Calculated properties

At the r²SCAN level, In2PI (space group P-6m2) (under 4 GPa pressure) shows a theoretical band gap of 0.00 eV.